Simulation summary

We ran DFT-PBEsol on GaAl2P3 (Cc) (uniaxially strained by -1% along [100]) and found that its mean electron effective mass is 0.33 m_e.
When AlPO4 (P6222) is calculated with WC, the mean electron effective mass is 0.55 m_e.
We ran LAK on PdSBr (C2/m) (remark: doubtful) and found that its mean electron effective mass is 0.67 m_e.
When CaIn2Te4 (I422) (-3% biaxial strain in the (001) plane) is calculated with TASK, the mean electron effective mass is 0.26 m_e.
We ran DFT (r2SCAN) on Sr2Sb2O7 (C2/m) and found that its mean electron effective mass is 0.50 m_e.
We ran DFT-PBEsol on hexagonal SrNiO3 (P6_3/mmc) and found that its mean electron effective mass is 1.22 m_e.
When Li2GeSe3 (Cc) is calculated with DFT (r2SCAN) (remark: doubtful), the mean electron effective mass is 1.12 m_e.
When montroydite (HgO) (uniaxially strained by -1.5% along [100]) is calculated with r2SCAN+D3(BJ), the mean electron effective mass is 1.06 m_e.
We ran hybrid DFT (HSE06) on LiScO2 (R-3m) and found that its mean electron effective mass is 0.58 m_e.
When cadmoselite (CdSe) (+4.5% shear deformation between [11-20] and [0001]) is calculated with GAM, the mean electron effective mass is 0.06 m_e. Experiment gives unstrained CdSe (wurtzite, P63mc) an electron mass of 0.13 m_e (300 K).
When AgNi2IO6 (R3) is calculated with DFT (r2SCAN) (remark: not the ground state), the mean electron effective mass is 0.36 m_e.
When Ba2CaSb2 (P-3m1) is calculated with HSE12, the mean electron effective mass is 0.38 m_e.
We ran DFT (LDA) on VS2H (R3m) (uniaxially strained by +3% along [1-100]) (remark: doubtful) and found that its mean electron effective mass is 1.05 m_e.
When Rb2Sb2OSe3 (P1) is calculated with mTASK (remark: doubtful), the mean electron effective mass is 1.02 m_e.
When BeAs2 (C2/c) (+1.6% biaxial strain in the (001) plane, other dimensions held) is calculated with LAK, the mean electron effective mass is 0.25 m_e.
We ran DFT-PBEsol on Ba2TiO3F2 (P4/nmm) and found that its mean electron effective mass is 0.82 m_e.